compound; space group; system; functional; result
CaScSe2; No. 123; lattice fixed to that of CaYSe2; LDA; "mean density of states in a window of roughly ±0.2 eV centred on E_F 0.439 states/eV per atom; mean Fermi speed 5.341 10⁵ m/s"
V2Tl; No. 139; lattice fixed to that of Nb2Tl; GGA-PBEsol; "mean density of states in a window of roughly ±0.2 eV centred on E_F 0.980 states/eV per atom; mean Fermi speed 2.726 10⁵ m/s"
NbVW; No. 164; strained +1.8% in shear between [0001] and [1-100]; LDA; "mean density of states in a window of roughly ±0.2 eV centred on E_F 1.118 states/eV per atom; strain energy 1.018 meV/atom; shear stress τ 1.251 GPa"
Pd4CuGaP; No. 123; -; PBEsol+SOC; mean density of states in a window of roughly ±0.2 eV centred on E_F 0.443 states/eV per atom
ordered Sr0.25Ca0.75Ge; No. 8; +2% uniaxial deformation along [100]; HSE12s; "mean density of states in a window of roughly ±0.2 eV centred on E_F 0.322 states/eV per atom; strain energy 2.325 meV/atom; σ (uniaxial, tension positive) 1.505 GPa"
Ti4MoCo3; No. 123; -; r²SCAN; mean density of states in a window of roughly ±0.2 eV centred on E_F 0.904 states/eV per atom
Ta2ZnAl; No. 38; +3% (001) biaxial strain, out-of-plane dimension fixed; BEEF-vdW; "mean density of states in a window of roughly ±0.2 eV centred on E_F 0.514 states/eV per atom; mean Fermi speed 3.651 10⁵ m/s; strain energy 33.98 meV/atom; mean in-plane stress σ_∥ (positive = tensile) 10.36 GPa"
InYAl; No. 194; -; HSE; mean density of states in a window of roughly ±0.2 eV centred on E_F 0.356 states/eV per atom
B31 nickel monosilicide; -; -; GGA-PBEsol; mean density of states in a window of roughly ±0.2 eV centred on E_F 0.265 states/eV per atom
Ta3Tl; No. 123; -; WC; "mean density of states in a window of roughly ±0.2 eV centred on E_F 0.530 states/eV per atom; mean Fermi speed 3.760 10⁵ m/s"
Mo3PtGeSi3; No. 99; -; HSE; mean density of states in a window of roughly ±0.2 eV centred on E_F 0.488 states/eV per atom
Mo3B4; No. 71; -; r²SCAN; mean density of states in a window of roughly ±0.2 eV centred on E_F 0.409 states/eV per atom